At the r²SCAN level, Ga on Zn's site next to Zn on Ga's site in InGaZnO4 (P2/m) (Ga and Zn ordered in rows, charge 0, atom: Zn with 5 O at 1.97 to 2.44 Å, part of the defect) shows a Zn Bader charge q (ground state) of 1.32 e and a Bader charge difference Δq of Zn (defective minus pristine crystal) of -0.01 e. According to r²SCAN, a Hf_Zn center in wurtzite ZnO (charge +2, atom: Zn with 4 O at 1.93 to 2.09 Å, 3.3 Å from the defect) has a Zn Bader charge q (ground state) of 1.27 e and a Bader charge difference Δq of Zn (defective minus pristine crystal) of 0.00 e.